DFT results

* GaRh₂SrSi [P4/nmm, tetragonal]: DFT-r2SCAN (remark: metallic, and in good metals electrons carry most of the heat) bulk over shear modulus 2.51, longitudinal sound speed 5.13 km/s, transverse sound speed 2.62 km/s, mean sound speed 2.93 km/s, Debye temperature 333 K, minimum lattice thermal conductivity 0.84 W/(m K)
* Sn₂Sc₆Si [P-62m, hexagonal]: DFT-r2SCAN site moments (Sn) -0.06 μB, site moments (Si) -0.08 μB
* ordered Rb₂Mg₀.₅Cd₀.₅Sn [C2/m, monoclinic], tin-119 Mössbauer spectra: DFT-r2SCAN isomer shift against CaSnO3 or SnO2 (Sn) 2.07 mm/s, quadrupole splitting (Sn) -0.43 mm/s, field gradient Vzz (Sn) 5.16 ×10²¹ V/m², field gradient's asymmetry (Sn) 0.12
* Zn₃Pd₂La [P6/mmm, hexagonal]: DFT-r2SCAN interband ε2 (0.5 eV) 66, interband ε2 (0.75 eV) 34, interband ε2 (1 eV) 32, interband ε2 (1.25 eV) 21, interband ε2 (1.5 eV) 14, interband ε2 (2 eV) 7.2
* Ca₂Rb₃I₂Cl₅ [I4/mmm, tetragonal]: r²SCAN+rVV10 hole mass (in the ab plane) 2.7 m_e
* Co₂MnFe₃P₆O₂₄ [R3, rhombohedral]: r²SCAN+U hole mass (in the ab plane) 5.0 m_e, hole mass (along c) 25 m_e
* In₂Ag₃Ba [Cmcm, orthorhombic]: DFT-r2SCAN energy of formation -0.28 eV/atom
* Rh₃Y₄ [R-3m, rhombohedral]: DFT-r2SCAN electrons per atom (filled shells, Y 4d) 2.0, band centre from the Fermi level (filled shells, Y 4d) -2.13 eV, electrons per atom (filled shells, Rh 4d) 8.4, band centre from the Fermi level (filled shells, Rh 4d) -2.43 eV
* GaCa₅ [P4/mmm, tetragonal]: DFT-r2SCAN unscreened plasma energy of free electrons 3.56 eV, least unscreened plasma energy over polarisations 3.47 eV, lowest plasmon 9.54 eV, plasmonic quality −ε1/ε2 at 633 nm 1.7, sunlight absorbed by an opaque piece 28 %, daylight through a 10 nm film 59 %
* Pd₂MgSi₂ [Fmmm, orthorhombic]: DFT-r2SCAN mean Bader basin volume (Mg) 6.7 Å³, mean Bader basin volume (Pd) 20.7 Å³, mean Bader basin volume (Si) 16.8 Å³
* Pt₆Y₂Si [C2/m, monoclinic]: DFT-r2SCAN interband ε2 (0.5 eV) 64, interband ε2 (0.75 eV) 39, interband ε2 (1 eV) 26, interband ε2 (1.25 eV) 31, interband ε2 (1.5 eV) 32, interband ε2 (2 eV) 23
* Sc2AuAl2 [P4/mbm]: DFT-r2SCAN mean interband ε2 from 800 to 2500 nm 28
* C₈H₂Ni₂O₆ [R3m, rhombohedral]: r²SCAN+rVV10 hole mass (along c) 7.4 m_e
* CuYbCs₂Cl₆ [Fm-3m, cubic]: r²SCAN+rVV10 magnetisation 0.043 T, spin polarisation at Fermi level -100 %
* Ga₂ZnCa₅ [I4/mcm, tetragonal]: DFT-r2SCAN energy of formation -0.34 eV/atom
* FrAs2Se4 [P-1]: r²SCAN+rVV10 mean Bader charge (Fr) 0.80 e, mean Bader charge (As) 0.59 e, mean Bader charge (Se) -0.49 e
* IrLa₂Sr [R-3m, rhombohedral]: DFT-r2SCAN magnetisation 0.013 T, spin polarisation at Fermi level 26 %
* Ni₃CuS₈ [R-3, rhombohedral]: DFT-r2SCAN field gradient Vzz (Cu) 0.44 ×10²¹ V/m², field gradient's asymmetry (Cu) 0.76, quadrupole coupling size (Cu) 2.35 MHz, highest NQR line (Cu) 1.29 MHz, field gradient Vzz (Ni) 1.34 ×10²¹ V/m², field gradient's asymmetry (Ni) 0.53
* ThSrCs₂Se₄ [P2/m, monoclinic]: r²SCAN+rVV10 shifted to the HSE06 gap computed onset above band gap 0.66 eV, onset of direct absorption at 10 per μm 3.56 eV, direct absorption at 589 nm 0.00 per μm, efficiency of an ideal solar cell 0.5 μm thick by direct absorption 3.0 %
* CuGd₃O₆ [P-1, triclinic]: DFT-r2SCAN gap slope with pressure 10.4 meV/GPa, computed gap slope with log volume -1.35 eV, computed least direct gap slope with log volume -1.64 eV, log moment slope with log volume 0.02, hydrostatic bulk modulus 130 GPa
* HfNbC2 [P4/mmm]: DFT-r2SCAN interband ε2 (3 eV) 12, interband ε2 (5 eV) 11
* Pa₂CuTl₂S₆ [C2/m, monoclinic]: r²SCAN+rVV10 magnetisation 0.038 T
* Mg2NiPt [I4/mmm]: DFT-r2SCAN permittivity at 633 nm (ε1) -8.6, permittivity at 633 nm (ε2) 15
* YSiBr [P-3m1, trigonal]: r²SCAN+rVV10 volume 24.5 Å³/atom